First-principles data

At the B3LYP-D4/C-PCM with no outer waters level, [Ru(C$_6$H$_5$O$_3$)(H$_2$O)$_4$]²⁺(aq) (octahedral, doublet, ligand bound by 1 carbonyl O and 1 phenolic O; ligand, in any protonation state: maltolate) shows a bond length from Ru to the ligand's phenolic O of 1.948 Å, a bond length from Ru to the ligand's carbonyl O of 2.044 Å, a shortest Ru–O$_w$ bond distance of 2.057 Å and a longest Ru–OH2 bond length of 2.123 Å.